Simulation summary

compound, system, method, remark, axial component b of the ¹⁸¹Ta hyperfine tensor (A∥ = A_iso + 2b) [MHz]
baddeleyite (ZrO2), "Ta_Zr-Mg_Zr pair, charge -2, spin 1/2, about C1 symmetry, nucleus: Ta with 7 O at 2.00 to 2.25 Å, part of the defect and with the most spin", PBEsol on HSE06 geometries, "transition-metal guests' couplings missed their lab check; the orbital term is left out, and may be large; the isotropic part lacks core polarization", -49.2
rutile (TiO2), "Ta_Ti, charge 0, spin 1/2, about C2v symmetry, nucleus: Ta with 6 O at 1.96 to 1.99 Å, part of the defect, 8.86 Å from the atom with the most spin", PBEsol on HSE06 geometries, transition-metal guests' couplings missed their lab check; the defect's images may have set the spin's place; the isotropic part lacks core polarization, 0.29